The etch step (*Ge)3Ge(OCH3) + HF(g) → (*Ge)2GeF(OCH3) + *GeH (HF breaking the Ge-Ge back bond) on Ge(111) terminated with one H per outermost Ge atom (1.25 nm² cell) was studied in r²SCAN+rVV10, where its germanium-fluorine distance in the transition-state geometry, for the bond that forms equals 2.03 angstrom, its germanium-hydrogen distance in the transition-state geometry, for the bond that forms equals 1.75 angstrom, its F-H separation at the saddle point (bond broken in the reaction) equals 1.18 angstrom, its Ge···Ge separation in the transition state, a bond that is broken equals 3.08 angstrom and its lower bound on the magnitude of the transition-state imaginary frequency equals 744 cm⁻¹.